compound & symmetry & case & method & harmonic mean of the directional hole effective masses [mₑ] \\
\hline
Li2Se & Fm-3m & on the lattice of Li2S & DFT-PBE & 0.526 \\